First-principles data

Formula; Symmetry; Case; Functional; Binding energy of the most easily removed Li atom [eV]; Deinsertion voltage for the most easily removed lithium atom [V]; Effective volume of the most weakly bound Li atom [Å^3]; Change in net cell magnetisation due to a single neutral Li vacancy [Bohr magnetons]
MnLi3SbO6; C2, No. 5; element: Li; r2SCAN+U; 5.17; 5.17; -2.2; 1